Calculated properties

Formula & Case & Method & Remark & Initial-state contribution to the O 1s binding energy shift from the average over O atoms in the defect-free film [eV] & O 1s BE shift (initial state only, same atom, defective minus pristine) [eV] \\
\hline
amorphous indium gallium zinc oxide with an atomic ratio of In:Ga:Zn = 10:1:1 & O atom (bonded to 4 In; 3.60 Å from the defect) at interstitial H (charge +1; as a hydroxyl; nearest metals In at 2.5 Å, In at 2.6 Å, In at 2.6 Å, In at 2.9 Å and In at 3.1 Å) & r²SCAN & not checked against measurements; a learned potential made the glass; without the cell's charged background, about 0.2 eV higher per unit of positive charge; with the core hole its sign may differ & -0.20 & -0.19 \\
amorphous-phase InGaZnO4 & O atom (bonded to 1 In, 1 Ga and 2 Zn; 2.66 Å from the defect) at interstitial H (charge +1; as a hydroxyl; nearest metals In at 2.5 Å, Ga at 2.5 Å, Zn at 2.5 Å, In at 2.5 Å and In at 3.0 Å) & r²SCAN & not checked against measurements; a learned potential made the glass; without the cell's charged background, about 0.2 eV higher per unit of positive charge; with the core hole its sign may differ & 0.28 & 0.15 \\
amorphous indium gallium zinc oxide with an atomic ratio of In:Ga:Zn = 4:2:3 & O atom (bonded to 3 In; 2.88 Å from the defect) at an O vacancy holding one H (charge +1; as H on metal; the missing O was bonded to 3 In; nearest metals In at 2.0 Å, In at 2.2 Å, In at 2.2 Å, Ga at 3.0 Å and Zn at 3.1 Å) & r²SCAN & not checked against measurements; a learned potential made the glass; without the cell's charged background, about 0.2 eV higher per unit of positive charge; with the core hole its sign may differ & -0.50 & 0.10 \\
amorphous indium gallium zinc oxide with an atomic ratio of In:Ga:Zn = 2:3:1 & O atom (bonded to 3 Ga and 1 Zn; 3.47 Å from the defect) at an O vacancy (charge +2; the missing O was bonded to 1 In and 2 Ga; nearest metals In at 2.1 Å, Ga at 2.3 Å, Ga at 2.5 Å, Ga at 2.6 Å and Ga at 3.5 Å) & r²SCAN & not checked against measurements; a learned potential made the glass; without the cell's charged background, about 0.2 eV higher per unit of positive charge; with the core hole its sign may differ & -0.05 & -0.44 \\